Calculated properties

[transition-state theory on r2SCAN+rVV10] (0001) surface of wurtzite CoO bearing 5.7 bridging OH groups per square nanometre, representing cobalt native oxide, reaction C4H9S* → C4H8 + SH* at a full inhibitor layer of butanethiol (bound by BuSH + OH* → C4H9S* + H2O; 5.7 per nm²), simulation cell cross-section 1.40 nm² (remark: this method missed its lab check on layers' densities and losses; a lower path may exist; a structure isn't fully relaxed): lg(r_net / s⁻¹) per site, competing pathways excluded, T = 150 °C = -9.1, lg(r_net / s⁻¹) per site, competing pathways excluded, T = 250 °C = -4.8, lg(r_net / s⁻¹) per site, competing pathways excluded, T = 350 °C = -1.8, lg(r_net / s⁻¹) per site, competing pathways excluded, T = 450 °C = 0.4
[transition-state theory on rev-vdW-DF2//r2SCAN+rVV10] Ru(EtCp)(dmpd)-exposed amorphous Ta2O5 (4.7 OH·nm⁻²) carrying O-Ru(EtCp)* from reaction with O-H*, with Hdmpd released, reaction Ru(EtCp)* + H2 → RuH(EtCp)* + H* (with that H on an atom that held the fragment), 10 Pa gas pressure, 1.27 nm² cell (remark: not checked against measurements; a bond of the adsorbed molecule is much longer than in the gas; one patch of a glass that a learned potential made; the precursor's own reaction is doubtful; the product can fall back, so it assumes a further step that takes 1 s; the slab has a lower form): lg(r_net / s⁻¹) per site, competing pathways excluded, T = 150 °C = -14.2, lg(r_net / s⁻¹) per site, competing pathways excluded, T = 250 °C = -13.5, lg(r_net / s⁻¹) per site, competing pathways excluded, T = 350 °C = -13.1, lg(r_net / s⁻¹) per site, competing pathways excluded, T = 450 °C = -12.7
[transition-state theory on HSE06-D3(BJ)//r2SCAN+rVV10] amorphous HfO2 with 6.7 OH per 100 Å² of surface, reaction O-H* + ZrCl4 → O-ZrCl3* + HCl at a full inhibitor layer of aniline (bound by aniline + OH* → C6H6N* + H2O; 4.2 per nm²), 10 Pa gas pressure, 1.19 nm² cell (remark: not checked against measurements; one patch of a glass that a learned potential made; with estimated vibrations): lg(r_net / s⁻¹) per site, competing pathways excluded, T = 150 °C = -7.3, lg(r_net / s⁻¹) per site, competing pathways excluded, T = 250 °C = -6.3, lg(r_net / s⁻¹) per site, competing pathways excluded, T = 350 °C = -5.5
[transition-state theory on ωB97M-V//r2SCAN+rVV10] H-terminated Si(110) (one H per top-layer Si atom), reaction Si-H* + GeCl4 → Si-Cl* + GeHCl3, 10 Pa gas pressure, 1.25 nm² cell (remark: r2SCAN+rVV10 missed its lab check on sticking probabilities): lg(r_net / s⁻¹) per site, competing pathways excluded, T = 150 °C = -19.8, lg(r_net / s⁻¹) per site, competing pathways excluded, T = 250 °C = -15.9, lg(r_net / s⁻¹) per site, competing pathways excluded, T = 350 °C = -13.3, lg(r_net / s⁻¹) per site, competing pathways excluded, T = 450 °C = -11.4
[transition-state theory on rev-vdW-DF2//r2SCAN+rVV10] amorphous SiO2 with 4.1 OH per 100 Å² of surface, reaction O-H* + Ru(EtCp)2 → O-Ru(EtCp)* + EtCpH (Ru(EtCp)2 = bis(ethylcyclopentadienyl)ruthenium) at a full inhibitor layer of trimethoxy(phenyl)silane (bound by SiPh(OMe)3 + H* → SiC8H11O2* + CH4O; 2.1 per nm²), less one molecule per cell,, 10 Pa gas pressure, 1.45 nm² cell (remark: not checked against measurements; one patch of a glass that a learned potential made; the product can fall back, so it assumes a further step that takes 1 s; the reference layer relaxed to a lower form; the slab has a lower form; with estimated vibrations): lg(r_net / s⁻¹) per site, competing pathways excluded, T = 250 °C = -15.6, lg(r_net / s⁻¹) per site, competing pathways excluded, T = 350 °C = -12.4
[transition-state theory on r2SCAN+rVV10] pristine (100) surface of TiN, reaction Hf(MeCp)2Me2 → C14H19Hf* + H* (by C-H scission, with the H going to the surface's N; Hf(MeCp)2Me2 = dimethylbis(methylcyclopentadienyl)hafnium), 10 Pa gas pressure, 1.78 nm² cell (remark: this method missed its lab check on sticking probabilities; the product can fall back, so it assumes a further step that takes 1 s; with estimated vibrations): lg(r_net / s⁻¹) per site, competing pathways excluded, T = 150 °C = -12.5, lg(r_net / s⁻¹) per site, competing pathways excluded, T = 250 °C = -13.0, lg(r_net / s⁻¹) per site, competing pathways excluded, T = 350 °C = -13.4, lg(r_net / s⁻¹) per site, competing pathways excluded, T = 450 °C = -13.7
[transition-state theory on optB88-vdW//r2SCAN+rVV10] clean rhodium (111) surface, reaction MoO2Cl2 → MoOCl2* + O* at a full inhibitor layer of butanethiol (bound by BuSH → C4H9S* + ½ H2; 7.0 per nm²), less one molecule per cell,, 10 Pa gas pressure, 0.99 nm² cell (remark: not checked against measurements; an unconfirmed saddle; its electronic state is in doubt; r2SCAN+rVV10's magnetism here may be an artefact; the product can fall back, so it assumes a further step that takes 1 s; the reference layer relaxed to a lower form; with estimated vibrations): lg(r_net / s⁻¹) per site, competing pathways excluded, T = 250 °C = -23.3, lg(r_net / s⁻¹) per site, competing pathways excluded, T = 400 °C = -21.0, lg(r_net / s⁻¹) per site, competing pathways excluded, T = 550 °C = -19.6
[transition-state theory on HSE06-D3(BJ)//r2SCAN+rVV10] amorphous Al2O3 with 7.2 OH per nm², carrying the product of O-H* + MoCp2H2 → O-MoH2(C5H5)* + CpH, reaction MoH2(C5H5)* + H2 → MoH3* + CpH, 10 Pa gas pressure, 1.11 nm² cell (remark: not checked against measurements; a lower path may exist; a spin crossing wasn't calculated; one patch of a glass that a learned potential made; the product can fall back, so it assumes a further step that takes 1 s; the slab has a lower form): lg(r_net / s⁻¹) per site, competing pathways excluded, T = 150 °C = -18.2, lg(r_net / s⁻¹) per site, competing pathways excluded, T = 250 °C = -16.8, lg(r_net / s⁻¹) per site, competing pathways excluded, T = 350 °C = -15.5, lg(r_net / s⁻¹) per site, competing pathways excluded, T = 450 °C = -12.6